Computed values

trirutile-type NiSb2O6, gap: own, wavelength: 273, period: 110, width: 33, height: 165 / r2SCAN+U, with independent particles / film refractive index at 273 nm: 2.28 / thin-film extinction coefficient (k) at λ = 273 nm: 0.41